Calculated properties

Q: What does DFT (r2SCAN) give for Al on Si's site next to interstitial H in alpha-quartz SiO2 [P3221] (net spin 0 μB at charge 0 and 1 μB at charge -1) (remark: one charge is never the lowest (negative U); one vibration describes it poorly; from an extrapolated curve; such barriers missed their lab check, and real ones can be far lower)?
A: The classical capture barrier from the configuration-coordinate curves (electron capture at charge 0) is 1.02 eV and the Marcus capture barrier (electron capture at charge 0) is 0.84 eV.

Task: estimate the rev-vdW-DF2 result for the band of the O-H stretch of OH bonded to Si (one mode per cell) at the reacting site after the step O-H* + Hf(NMe2)4 → O-Hf(NMe2)3* + HNMe2 on Si0.5Ge0.5(100), with OH on each dimer's Si and H on its Ge, on alternate sides of the row (1.2 nm² cell) (remark: one random arrangement of the alloy; the product may have lower forms).
Answer: mean length of the stretching bonds 0.973 Å

Task: estimate the r2SCAN on HSE06 geometries result for Mo on Ga's site in wurtzite GaN [P63mc] (charge +1, spin 1, about C3v symmetry, nucleus: N with 4 Ga at 1.93 to 1.96 Å, 4.49 Å from the atom with the most spin, mean of 6 alike) (remark: in a test radical the isotropic part was over 25% off the all-electron value).
Answer: isotropic ¹⁴N hyperfine coupling a 0.61 MHz and axial ¹⁴N hyperfine coupling b (A∥ = a + 2b) 0.11 MHz

Task: estimate the rev-vdW-DF2 result for the reaction Al(N(CH3)2)2(MeCp)* → Al(N(CH3)2)2* + (MeCp)* on Al-terminated D023-ZrAl3(110) (remark: this method missed its lab check).
Answer: activation barrier from the adsorbed reactant 0.47 eV and energy of the transition state relative to the gas-phase reactant -2.63 eV

Q: What does TASK give for In interstitial near the amorphous Al₂O₃/amorphous InGa₃Zn₂O₈ interface (2.8 Å into the amorphous InGa3Zn2O8 from interface 1, bonded to 6 O at charge +3, bonded to 1 Ga + 3 O at charge +1) (remark: one site in one model; shallow levels aren't counted; includes a wider rearrangement of the stack)?
A: The stable charge with the Fermi level at the VBM of amorphous InGa3Zn2O8 is 3 e and the stable charge with the Fermi level at the CBM of amorphous InGa3Zn2O8 is 1 e.

Q: What does DFT (r2SCAN) give for an O atom (bonded to 1 In, 1 Ga and 1 Zn; 3.37 Å from the defect) at two interstitial H from a split H2 (charge 0; as one H on metal and a hydroxyl; the metals nearest to either H are Zn at 1.7 Å, Zn at 1.7 Å, Zn at 2.3 Å, Ga at 2.4 Å and Ga at 2.6 Å) in amorphous InGaZnO4 of low density (5.53 g/cm³) (remark: such values missed their lab check; a learned potential made the glass)?
A: The quadrupole coupling C_Q of ¹⁷O is 4.80 MHz and the field-gradient asymmetry η is 0.59.

Q: What does harmonic transition-state theory on RPBE//rev-vdW-DF2 give for the reaction Ni(CH2CHCH2)2* → Ni(CH2CHCH2)(CH2CHCH)* + H* on Ni/Si-terminated NiSi(111) precovered with 2.6 N(CH3)2 per nm² (1.16 nm² cell) (remark: the layer rearranges into a higher form than its reference, and a lower one may exist; any barrier to entering the layer is left out; may be too fast, as any rise to the separated fragments isn't counted)?
A: The log10 of the reaction probability per collision from the gas (300 °C, if the layer doesn't block it) is -19.8.

Task: estimate the r2SCAN-D4//ωB97X-D3(BJ) result for an intermediate of the gas-phase ligand exchange Pt(CH3)3Cp + Zn(C2H5)2 → Pt(C2H5)(CH3)2Cp + Zn(C2H5)(CH3) (singlet, with both the old and the new bonds) (remark: not checked against measurements).
Answer: enthalpy at 298 K relative to the separated reactants 63.2 kJ/mol

Q: What does PBE0-D3(BJ)/SMD//B3LYP-D4 give for the rupture of the Si–N bond of Si(NH₂)₂(OH)-N(SiH₃)₂ (a molecular model of silicon nitride) by the HF₂⁻ anion together with the NH₄⁺ cation in water (with 3 extra water molecules treated explicitly, 1 mol L⁻¹ preassembled etchant, via an associative pathway) (remark: this method missed its lab check)?
A: The Gibbs energy of the third intermediate relative to the separated reactants (adduct, 25 °C) is -54.3 kJ/mol, the Gibbs energy of the fourth transition state relative to the separated reactants (H transfer, 25 °C) is -2.1 kJ/mol, the Gibbs energy of the fourth intermediate relative to the separated reactants (adduct, 25 °C) is -5.7 kJ/mol, the Gibbs energy of the fifth transition state relative to the separated reactants (H transfer, 25 °C) is 17.0 kJ/mol, the Gibbs energy of the fifth intermediate relative to the separated reactants (adduct, 25 °C) is 4.7 kJ/mol and the Gibbs energy of the sixth transition state relative to the separated reactants (Si-N breaks, 25 °C) is 19.4 kJ/mol.

Task: estimate the hybrid DFT (HSE06) result for an adjacent in-plane (Cl_S)2 pair in free-standing monolayer 2H-MoS₂ (remark: the spin is unsure; such sites, shapes and spins missed their lab check).
Answer: net spin moment (charge -1) 3 μB

Q: What does HSE06 on r2SCAN geometries give for an O atom (bonded to 1 In, 1 Ga and 1 Zn; to 1 In, 1 Ga and 2 Zn without the defect; 1.84 Å from the defect) at interstitial H (charge +1; as a hydroxyl; nearest metals Zn at 2.4 Å, Ga at 2.4 Å, Zn at 2.6 Å, In at 2.7 Å and Ga at 3.3 Å) in amorphous In-Ga-Zn oxide (In:Ga:Zn = 1:1:4) (remark: such values missed their lab check; a learned potential made the glass; includes a lasting rearrangement of the glass)?
A: The quadrupole coupling C_Q of ¹⁷O is 2.55 MHz.

Q: What does r2SCAN ΔSCF on r2SCAN+rVV10 geometries give for a surface Zn atom (bonded to 3 O, and to Cl of the adsorbate; level with the adsorbate-free surface's top heavy atom) beside intact adsorbed MoO2Cl2 on clean wurtzite ZnO(101̄0) (coverage 0.75 × 10¹⁴ cm⁻²) (remark: its lab check passed, but had no case like this; partly dissociated, with a bond stretched by over 18%; its calibration, in a metal, may not carry over; at best metastable, as a reacted form is lower)?
A: The core-level Zn 2p3/2 binding energy (from the vacuum level of the adsorbate-free surface, calibrated to one measured line) is 1027.03 eV.

Q: What does harmonic transition-state theory on rev-vdW-DF2 give for the elementary step Ta(NH₂)I₅* → Ta(NH₂)I₄* + I* on the N-terminated (101̄1) surface of ε-phase TaN (remark: this method missed its lab check on barriers; no saddle, as the path falls straight to the products)?
A: The log10 of the forward rate constant in s⁻¹ (200 °C) is 11.9, the log10 of the forward rate constant in s⁻¹ (300 °C) is 12.0, the log10 of the forward rate constant in s⁻¹ (400 °C) is 12.0 and the log10 of the backward rate constant in s⁻¹ (300 °C, per site at unit coverages) is -19.3.

Task: estimate the DFT (PBEsol) result for zirconium at the coincidence-lattice interface of ruthenium (0001) with the nitrogen-terminated (111) face of TiN (solute coverage 1 atom per 1.01 nm², 16:13 coincidence cell, 13.9° rotation, TiN strained 0.3% and 0.3%) (remark: the same calculation in r2SCAN missed its lab check; an idealized interface, with no sites tried inside the TiN).
Answer: Rice-Wang change in the work of separation per solute atom (negative if embrittling) (solute on the TiN fracture surface) -1.45 eV

Task: estimate the r2SCAN-D4//ωB97X-D3(BJ) result for the gas-phase protolysis WO2Cl2 + CH3CH(CH3)OH → WO2(CH3CH(CH3)O)Cl + HCl (remark: the same calculation in ωB97M-V missed its lab check on transition metals' reaction enthalpies).
Answer: reaction enthalpy at 298 K -10.1 kJ/mol

Task: estimate the DFT (r2SCAN) result for interstitial Ar in tetragonal barium titanate [P4mm] (remark: the perfect host is probably unstable at 0 K; the guest may have taken a host atom's site).
Answer: distance from the Ar atom to its nearest neighbour, O (charge +2) 2.33 Å and distance from the Ar atom to its nearest neighbour, O (charge 0) 2.44 Å